First-principles data

Crystal, Space group, System, Theory, Result
GeSi2Se6, P-4n2, -, r2SCAN+rVV10, ΔHf -0.41 eV per atom
HoMn2FeB2, P6/mmm, -, r2SCAN, crystallographic density Dx 8.17 g/cm³; energy relative to the most stable decomposition products 70 meV per atom; DOS at EF 0.43 per eV per atom
Ca2C2Te(10-14) surface, R-3m, -, r2SCAN, VBM depth below vacuum 4.31 eV
Mg3ZrO5, Pc, -, r2SCAN+rVV10, ΔHf -3.24 eV per atom
Ba3Zn2O5, Ccce, -, r2SCAN, crystallographic density Dx 5.94 g/cm³; energy relative to the most stable decomposition products 26 meV per atom; cohesion energy 4.68 eV per atom
KBa11Ti9V3N24, Cmm2, -, r2SCAN, crystallographic density Dx 5.44 g/cm³; cohesion energy 5.46 eV per atom
La2Mo2O9, P1, (001) surface, r2SCAN, γ_surf 0.52 J/m^2
CuCd4O5, C2/c, -, r2SCAN+U, net spin moment 0.00 μB per atom
Mn2GeWO6, P-1, -, HSE06, computed Eg (direct) 1.55 eV; crystallographic density Dx 7.02 g/cm³; energy relative to the most stable decomposition products 139 meV per atom
HfFeSi3, Cmmm, -, r2SCAN, ΔHf -0.37 eV per atom
PtTcO4, I41md, -, HSE06, average altermagnetic splitting ⟨ΔE⟩ from HSE06 0.117 eV
Ta4B3, I41/amd, -, r2SCAN, crystallographic density Dx 14.67 g/cm³; energy relative to the most stable decomposition products 21 meV per atom; cohesion energy 7.96 eV per atom; DOS at EF 0.21 per eV per atom